Simulation summary

formula & space group & case & theory & remark & result \\
\hline
L12 AuCu$_{3}$ & Pm$\bar{3}$m & - & DFT-LDA & - & D(E) averaged from about 0.4 eV below to about 0.4 eV above E$_{F}$ 0.291 states/eV per atom \\
Sc3Ru2In3 & P31m & neutral In-on-Sc antisite, 24-atom cell, from the pure elements & HSE06 hybrid DFT & doubtful: it includes the strain energy of another functional's geometry & defect formation enthalpy ΔH$_{f}$ 1.28 eV \\
Ta$_{2}$Au & P$\bar{1}$ & - & r2SCAN+SOC & - & D(E) averaged from about 0.4 eV below to about 0.4 eV above E$_{F}$ 0.746 states/eV per atom \\
YAu$_{8}$Al$_{4}$ & P$\bar{1}$ & neutral Al vacancy defect, supercell size: 26 atoms, reference: pure elements & r2SCAN meta-GGA & - & defect formation enthalpy ΔH$_{f}$ 1.22 eV \\
Au$_{3}$CuIn & P2$_{1}$/c & - & r2SCAN meta-GGA & - & volume 17.2 Å³ per atom \\
Ca$_{3}$IrAl$_{3}$Si$_{2}$ & P$\bar{6}$2m & (10$\bar{1}$0) surface plane, film 17.8 angstroms in thickness & HSE06 hybrid DFT & - & calculated bandgap energy 0.00 eV \\
CsTe$_{4}$ & P2$_{1}$/c & neutral Te vacancy defect (site 2 of 4), calculated in a cell of 40 atoms & r2SCAN meta-GGA & - & mean radial displacement of the defect's first coordination shell (positive outward) -0.470 Å; maximum host-atom displacement 1.329 Å \\
Nb$_{4}$AuSiC$_{2}$ & P$\bar{6}$m2 & neutral Si-on-C antisite defect, supercell size: 32 atoms, reference: pure elements & DFT (PBEsol) & - & defect formation enthalpy ΔH$_{f}$ 3.17 eV \\
ScAu & - & slab cut parallel to the (110) plane, ~14 Å thick, outermost Sc replaced by Li & DFT (PBEsol) & - & electron work function 3.66 eV \\
Y$_{4}$BiTe$_{3}$ & Cmmm & neutral Bi vacancy defect, supercell size: 32 atoms, reference: pure elements & DFT-LDA & doubtful: it includes the strain energy of another functional's geometry & defect formation enthalpy ΔH$_{f}$ 3.72 eV \\
Li$_{2}$SrSe$_{2}$ & P$\bar{3}$m1 & (11$\bar{2}$0) surface plane, film 10.7 angstroms in thickness & r2SCAN meta-GGA & - & E$_{vac}$ − E$_{VBM}$ 5.00 eV \\
Hg$_{3}$AsS$_{4}$Br & P6$_{3}$mc & Ga substituting for Hg, 1 out of 12 & r2SCAN meta-GGA & doubtful & substitution energy -0.17 eV \\